Crystal & Symmetry & Case & experiment & Functional & Remark & E$_{vac}$ − E$_{F}$ [eV] \\
\hline
hexagonal AsAu$_{2}$La$_{2}$Sn(11$\bar{2}$0) surface & P$\bar{6}$m2 & 9.4 Å slab & - & DFT-PBEsol & doubtful & 3.65 \\
trigonal Pd$_{3}$PtTe$_{4}$(10$\bar{1}$0) surface & P$\bar{3}$m1 & 10.8 Å slab & - & DFT-r2SCAN & - & 4.83 \\
S$_{2}$Se$_{2}$SnTi & - & atomically thin sheet & - & DFT-HSE06 & doubtful & 6.04 \\
orthorhombic O$_{4}$RuV(010) surface & Cmmm & 13.1 Å slab & - & DFT (LDA) & - & 6.47 \\
monoclinic CdMgO$_{3}$Zn(100) surface & P2$_{1}$/m & 11.0 Å slab & - & BLYP & - & 4.60 \\
eta2-AlCu(010) surface & C2/m & 6.0 Å slab & - & DFT-r2SCAN & - & 4.75 \\
orthorhombic GePb$_{3}$Sn$_{2}$(010) surface & Imm2 & 20.9 Å slab & - & PBE+D3(BJ) & - & 4.21 \\
monoclinic Si$_{4}$TaTi(100) surface & C2/m & 20.4 Å slab & - & DFT-PBEsol & - & 4.41 \\
rhombohedral BGaSb$_{2}$(11$\bar{2}$0) surface & R3m & 6.0 Å slab & - & DFT-r2SCAN & - & 4.09 \\
TiNbRu4Al2 & R-3m & (11-20) surface, 8.6 Å film & - & DFT-r2SCAN & - & 4.59 \\
TiAu2 & I4/mmm & (001) surface, 8.5 Å film & - & DFT-r2SCAN & doubtful & 5.12 \\
tetragonal rutile O$_{2}$V(100) surface & - & 11.5 Å slab & O2V (P21/c): work function = 4.81 eV & DFT (LDA) & - & 6.05 \\
HfSe$_{6}$TaZr & - & iodine-on-selenium substitution (ISe) (next to 2 Ta and 1 Zr) in a sheet, sublattice concentration 1/18 & - & PW91 & doubtful & 4.92 \\
Pt2GeSi & Pmma & (100) surface, 4.9 Å film & - & DFT-PBEsol & - & 4.86 \\
trigonal FeNiTe$_{2}$(11$\bar{2}$0) surface & P$\bar{3}$m1 & 7.8 Å slab & - & DFT-PBE & doubtful & 4.19 \\
eta-AuSn$_{4}$(001) surface & Ccce & 9.8 Å slab & - & DFT-PBE & - & 4.31 \\
TaMoSe4 & - & Cl substituting for Se (next to 1 Mo and 2 Ta) in a sheet, 1 in 24 & - & optB88-vdW & doubtful & 5.63 \\
monoclinic AlAsBN(010) surface & Cm & 3.9 Å slab & - & DFT (LDA) & - & 4.46 \\
monoclinic Al$_{2}$Cu$_{2}$Pt(001) surface & C2/m & 8.9 Å slab & - & DFT-PBE & - & 3.80 \\
monoclinic Ge$_{2}$HfSi$_{2}$Ti(100) surface & C2 & 6.5 Å slab & - & DFT-PBE & - & 4.12 \\
WMo2C3 & Cm & (010) surface, 7.2 Å film & - & DFT-PBEsol & - & 4.45 \\
GeTe & - & (100) surface slab, thickness ~12 Å, Pb replacing the outermost Ge atoms & - & revPBE & - & 5.28 \\
orthorhombic Si$_{6}$Ta$_{2}$W(001) surface & C222 & 13.0 Å slab & - & DFT-r2SCAN & - & 3.97 \\
cubic IrSn$_{2}$(111) surface & Fm$\bar{3}$m & 7.3 Å slab & - & DFT-PBEsol & - & 4.44 \\